Computed values

- Fe₂ZnAl in P4/mmm, tetragonal, substitutional Ga impurity at the Al site, 1 in 8: GGA-PBEsol unit-cell parameter a 3.623 Å, c-axis lattice parameter 3.687 Å, ⟨d_NN⟩ (dopant site, 12-fold coordination) 2.578 Å, ΔV_atom/V_atom 0.065 %
- ordered InGa₀.₅Al₀.₅Se₃ in C2/c, monoclinic: HSE unit-cell parameter a 12.12 Å, lattice parameter b 16.51 Å, c-axis lattice parameter 6.253 Å, mass density 4.946 g/cc, mean nearest-neighbour distance 2.513 Å, angle β between the conventional lattice vectors a and c 120.8 °
- LiFePb₂O₆ in C2/c, monoclinic: r²SCAN (remark: not the ground state) unit-cell parameter a 11.63 Å, lattice parameter b 7.978 Å, c-axis lattice parameter 6.145 Å, mass density 7.194 g/cc, mean nearest-neighbour distance 1.988 Å, angle β between the conventional lattice vectors a and c 111.9 °
- Pb4CdTe5 in C2/m, Sn substituting for Pb (site 2 of 2), 1 in 12: GGA-PBEsol unit-cell parameter a 7.789 Å, lattice parameter b 4.491 Å, c-axis lattice parameter 18.43 Å, ⟨d_NN⟩ (dopant site, 6-fold coordination) 3.156 Å, ΔV_atom/V_atom -0.494 %
- In₃O₄ in I4₁/amd, tetragonal, substitutional Zn impurity at the In site (4-fold site), 1 in 12: r²SCAN unit-cell parameter a 6.504 Å, c-axis lattice parameter 9.205 Å, ⟨d_NN⟩ (dopant site, 4-fold coordination) 2.073 Å, ΔV_atom/V_atom -2.659 %
- CoAl₂Si₂ in C2/m, monoclinic: r²SCAN unit-cell parameter a 8.425 Å, lattice parameter b 3.671 Å, c-axis lattice parameter 9.071 Å, mass density 4.025 g/cc, mean nearest-neighbour distance 2.347 Å, angle β between the conventional lattice vectors a and c 96.14 °
- VW₂Si₆ in I4/mmm, tetragonal, substitutional Mn impurity at the vanadium site, 1 in 4: r²SCAN unit-cell parameter a 3.177 Å, c-axis lattice parameter 23.24 Å, ⟨d_NN⟩ (dopant site, 10-fold coordination) 2.542 Å, ΔV_atom/V_atom -0.811 %
- 2H-indium arsenide, substitutional Ta impurity at the In site, 12.5% Ta: r²SCAN unit-cell parameter a 4.301 Å, c-axis lattice parameter 7.061 Å, ⟨d_NN⟩ (dopant site, 4-fold coordination) 2.552 Å, ΔV_atom/V_atom -0.758 %
- MgAl2Se4 in I-42m: GGA-PBEsol unit-cell parameter a 5.432 Å, c-axis lattice parameter 11.73 Å
- GaS2 in P-1: r²SCAN+D3(BJ) unit-cell parameter a 3.680 Å, lattice parameter b 5.023 Å, c-axis lattice parameter 7.487 Å
- Ge₄C in R-3m, rhombohedral: r²SCAN unit-cell parameter a 3.726 Å, c-axis lattice parameter 46.00 Å, mass density 5.450 g/cc, mean nearest-neighbour distance 2.183 Å, closest atom–atom distance 1.989 Å
- FrLiMgTe₂ in I-4m2, tetragonal: r²SCAN unit-cell parameter a 4.675 Å, c-axis lattice parameter 15.97 Å
- LaZnC in C2/m, monoclinic, substitutional Mg impurity at the Zn site, 1 in 8: r²SCAN unit-cell parameter a 7.809 Å, lattice parameter b 4.009 Å, c-axis lattice parameter 8.231 Å, ⟨d_NN⟩ (dopant site, 3-fold coordination) 2.619 Å, ΔV_atom/V_atom 2.148 %
- HfZr₂S₃Te₃ in P1, triclinic: rVV10 unit-cell parameter a 3.811 Å, lattice parameter b 6.532 Å, c-axis lattice parameter 10.14 Å
- La2PtPd5 in Pbam: r²SCAN unit-cell parameter a 5.943 Å, lattice parameter b 11.89 Å, c-axis lattice parameter 4.206 Å
- GaBPSb in Cm, monoclinic, substitutional S impurity at the Sb site (site 3 of 3), 1 in 6: r²SCAN unit-cell parameter a 19.21 Å, lattice parameter b 3.774 Å, c-axis lattice parameter 6.571 Å, ⟨d_NN⟩ (dopant site, 3-fold coordination) 2.159 Å, ΔV_atom/V_atom -1.567 %